Computed values

Formula & experiment & Theory & Result \\
\hline
Si(111) [Fd$\bar{3}$m] with a HfSiO$_{4}$(100) [I4$_{1}$/amd] overlayer & - & r2SCAN+rVV10 with HSE06 band edges & hole barrier from HfSiO$_{4}$ into Si -5.05 eV; electron barrier from Si into HfSiO$_{4}$ 1.13 eV \\
BeS(110) [F$\bar{4}$3m] with a CdS(110) [F$\bar{4}$3m] overlayer & - & r2SCAN+rVV10 with HSE06 band edges & hole barrier from CdS into BeS 0.125 eV; electron barrier from BeS into CdS -1.84 eV \\
Y$_{2}$Ti$_{2}$O$_{7}$(100) [Fd$\bar{3}$m] with a NaF(100) [Fm$\bar{3}$m] overlayer & - & r2SCAN+rVV10 with HSE06 band edges & hole barrier from NaF into Y$_{2}$Ti$_{2}$O$_{7}$ -2.65 eV; electron barrier from Y$_{2}$Ti$_{2}$O$_{7}$ into NaF 1.69 eV \\
SiC(110) [F$\bar{4}$3m] with a SiO$_{2}$(10$\bar{1}$0) [P3$_{2}$21] overlayer & the interface of SiO2 with SiC (4H): valence band offset = 2.9 eV (SiC's edge is the higher, (0001) face, internal photoemission), conduction band offset = 2.7 eV (SiO2's edge is the higher) & r2SCAN+rVV10 with HSE06 band edges & hole barrier from SiO$_{2}$ into SiC -2.60 eV; electron barrier from SiC into SiO$_{2}$ 3.04 eV \\